First-principles data

r2SCAN+rVV10 on rescaled r2SCAN geometries run on ZrC (zirconium carbide) (space group Fm-3m), V_Zr–B complex, 4-fold C-coordinated B, matrix C moved away from the lattice positions (remark: not checked against measurements; the lone vacancy reconstructs, with host C displaced off the lattice sites) finished: interstitial B–vacancy binding energy without zero-point correction (positive = attractive) = 4.22 eV, energy released when the vacancy captures an interstitial B atom (positive if exothermic, with r²SCAN zero-point correction) = 4.25 eV